Computed values

| crystal | functional | remark | E_form [eV atom⁻¹] |
|---|---|---|---|
| Ti2Cr2AlC3 MAX phase | r2SCAN | doubtful: it includes the strain energy of another functional's geometry | -0.58 |